Computed values

We ran DFT-r2SCAN on an O atom (bonded to 1 In, 1 Ga and 1 Zn; 3.01 Å from the defect) at interstitial H (charge -1; as H on metal; nearest metals Zn at 1.7 Å, Zn at 1.8 Å, Zn at 3.5 Å, Ga at 3.6 Å and In at 3.7 Å) in amorphous InGaZnO4 of low density (5.24 g/cm³) (remark: such values missed their lab check; a learned potential made the glass; usually not the lowest form at this charge; includes a lasting rearrangement of the glass) and found that its electric quadrupole coupling constant C_Q of the O-17 nucleus is 5.36 MHz and its ηQ is 0.24.